Formula	Symmetry	Case	Functional	Remark	Result
In2Ga2SnO8	C2/m	neutral O vacancy (next to 1 In and 2 Sn), 39-atom cell	r²SCAN	-	average nearest-neighbor outward relaxation at the defect site -0.259 Å; maximum atomic displacement in the host lattice 1.314 Å
P₂Ru₃Ti	Pmc2₁	(010)-oriented surface, 6.8 Å film	r²SCAN	doubtful: the average over energy may be far from the value at the Fermi level itself, and can even change the other way	density of states within about 0.2 eV of the Fermi energy 0.550 states/eV per atom
B₂BaO₆V	R-3	Zn-for-B substitution, 1 in 8	r²SCAN	-	substitution energy 3.86 eV
zinc-blende ZnSe	F-43m	B substituting for Zn, 1 in 16	r²SCAN	-	substitution energy 4.10 eV
CdIn₇Se₈	Pm	middle pair	r2SCAN+D3(BJ)	-	defect pairing energy (negative when pairing is favourable) 0.141 eV
SnTe (tin telluride)	P6₃/mmc	-	GGA-PBEsol	-	density of states within about 0.2 eV of the Fermi energy 0.198 states/eV per atom; mean magnitude of the group velocity on the Fermi surface 6.653 10⁵ m/s
Fe₃GePb₂	P-6m2	-	GGA-PBEsol	-	density of states within about 0.4 eV of the Fermi energy 0.874 states/eV per atom; spin polarization ratio near the Fermi energy -25.53 %; largest on-site spin moment 2.058 Bohr magnetons; ΔH_mix relative to FeGe (P6/mmm) and FePb (P6/mmm) 33.57 meV/atom
B2 zirconium cobalt	Pm-3m	(110)-oriented surface, 11.1 Å film	MVS	not the ground state	total magnetic moment per atom 0.26 μB/atom
Al₃Co₂Nb	P4/mmm	(110)-oriented surface, 6.0 Å film	GGA-PBEsol	-	density of states within about 0.2 eV of the Fermi energy 0.952 states/eV per atom
Al₃CoNi₃Pt	P4mm	(110)-oriented surface, 4.0 Å film	HSE	-	E_vac − E_F 4.76 eV
AgCu₆	I4/mmm	Li-for-Ag substitution, 1 in 5	r²SCAN	-	density of states within about 0.4 eV of the Fermi energy 0.273 states/eV per atom
AuCu3-type UPb3	Pm-3m	Ge substituting for Pb, 1 in 24	DFT-LDA	not the ground state	density of states within about 0.4 eV of the Fermi energy 2.053 states/eV per atom; spin polarization ratio near the Fermi energy 61.20 %; M_tot per cell 18.52 Bohr magnetons; largest on-site spin moment 2.147 Bohr magnetons
Ag₂MgSeSnTe₃	Cm	-	HSE	-	ρ 5.311 g/cc; mean nearest-neighbour distance 2.677 Å; a 8.862 Å; b-axis length 8.974 Å; c-axis lattice parameter 7.804 Å; cell angle beta (conventional cell) 124.2 °
CoRuSi₃V	R3m	neutral antisite Ru on the Co sublattice, 24-atom cell, from the pure elements	HSE	doubtful: it includes the strain energy of another functional's geometry	formation enthalpy -0.25 eV
AlBaCu₂	P6₃/mmc	-	GGA-PBEsol	-	average volume per atom 22.2 Å3/atom
LaPdSb2	P4/nmm	(100) surface, 6.7 Å film	r²SCAN	-	density of states within about 0.2 eV of the Fermi energy 0.785 states/eV per atom